Simulation summary

hydrogenated a-Si containing 10 atomic percent hydrogen (represented by H12Si108), reaction Si-H + H2 → Si-H + H2 of one molecule with one Si-H bond, at one 1.5 Å bond picked for a low transition state, with the attacked Si bonded to 1 H and 3 Si, and the leaving H to 1 Si; transition-state theory on r2SCAN+rVV10 (remark: not checked against measurements; a learned potential made the glass; other bonds change too; some cells of the glass have a lower form; the highest of 2 saddles; a higher saddle may lie on the way; no tunnelling or back reaction); log10 of the rate in s⁻¹, normalized per bond, at the equilibrium gas loading for 1 bar and 400 °C: -7.9; log10 of the rate in s⁻¹, normalized per bond, at the equilibrium gas loading for 1 bar and 900 °C: -1.5
amorphous MgSiO3, reaction Si-O + H2O → Si-OH + H-O of one molecule with one Si-O bond, at one 1.62 Å bond picked as typical, with the attacked Si bonded to 4 O, and the leaving O to 1 Si and 2 Mg at angles of 98° and 130° to the bond; transition-state theory on r2SCAN+rVV10 (remark: not checked against measurements; a learned potential made the glass; other bonds change too; the search is unsure in glasses with a metal; rough, as the saddle's unstable mode wasn't resolved; the attacked bond doesn't fully break; no tunnelling or back reaction); log10 of the rate in s⁻¹, normalized per bond, at the equilibrium gas loading for 1 bar and 400 °C: -8.8; log10 of the rate in s⁻¹, normalized per bond, at the equilibrium gas loading for 1 bar and 900 °C: -3.0
InGaZnO4 glass, reaction Ga-O + H2 → Ga-H + H-O of one molecule with one Ga-O bond, at one 1.89 Å bond picked for a low transition state, with the attacked Ga bonded to 5 O, and the leaving O to 2 Ga and 1 Zn at angles of 96° and 149° to the bond; transition-state theory on r2SCAN+rVV10 (remark: not checked against measurements; a learned potential made the glass; other bonds change too; may be several orders of magnitude too high; the search is unsure in glasses with a metal; reducing the cations instead may be far more favourable; the attacked bond doesn't fully break; no tunnelling or back reaction); log10 of the rate in s⁻¹, normalized per bond, at the equilibrium gas loading for 1 bar and 25 °C: -11.2